Calculated properties

formula & space group & system & method & cubic force at classical thermal amplitudes (% of harmonic) & four-phonon share of heat-carrying phonon scattering in per cent & tunnelling contribution as a percentage of thermal conductivity \\
\hline
GeSi$_7$ & P$\bar{4}$3m & 600 K & r2SCAN meta-GGA & 19 & 11 & 1 \\